Computed values

- monoclinic (P21/c) HfO2, clamped to the polar phase's (011) plane at 0% biaxial strain, in its own lowest orientation: HSE06 on r2SCAN+rVV10 geometries (remark: not checked against measurements) ΔE<sub>HOMO</sub> relative to the polar Pca2_1 film, aligned at the anions -0.08 eV, conduction-band offset relative to the polar Pca21 film (anion-aligned) -0.21 eV